| formula | symmetry | system | method | remark | Voronoi atomic spin population ρ [electrons] |
|---|---|---|---|---|---|
| diamond cubic Si | Fd-3m | interstitial Zr, charge 0, spin 1, about C3v symmetry, nucleus: Si with 4 Si at 2.31 to 2.35 Å, 4.84 Å from the atom with the most spin, mean of 3 alike | DD-PBE0 on HSE06 geometries | the ground state is unsure; not fully relaxed | 0.015 |